Computed values

Formula & Symmetry & Case & Theory & Remark & Result \\
\hline
rhombohedral AsCa$_{2}$Pd$_{3}$ & R$\bar{3}$m & on the lattice of Ca2Ni3As & WC & - & DOS within ~0.2 eV of E$_{F}$ 0.408 states/eV per atom \\
cubic MoNb$_{2}$W & Fm$\bar{3}$m & - & SevenNet-l3i5 (machine-learned potential) & - & enthalpy of formation -0.10 eV atom⁻¹ \\
MgAl10O16 & R3m & +1.6% uniaxial strain along [1-100] & GW (G0W0 from r2SCAN) & - & theoretical bandgap energy 7.49 eV \\
orthorhombic AsFNbO$_{7}$Ta & Amm2 & - & PBEsol & - & volume 11.2 Å³/atom \\
YSc2AlN4 & C2/m & - & PET-OMat-S (machine-learned potential) & without LO-TO splitting & ω$_{max}$(Γ) 651 cm⁻¹ \\
orthorhombic CGeSn & Ima2 & - & PET-OMAD-S (machine-learned potential) & - & enthalpy of formation 0.58 eV atom⁻¹ \\
monoclinic C$_{2}$Pd$_{2}$Pt & C2 & -4.5% biaxial strain in the (010) plane & HSE06 & - & volume 12.0 Å³/atom \\
monoclinic bismuth selenoiodide & P2$_{1}$/m & -0.5% biaxial strain in the (100) plane & LAK & - & harmonic mean of the directional hole effective masses 2.566 m₀ \\